Simulation summary

Compound  Case  Theory  Remark  Theoretical bandgap energy (counting any defect levels) [eV]
polar orthorhombic (Pca21) ZrO2 with Er on 6.25% of the cation sites and compensating vacancies on 1.56% of the O sites  fully relaxed, single Zr30Er2O63 SQS  DFT-HSE06  not checked against measurements; 4f levels left out  4.9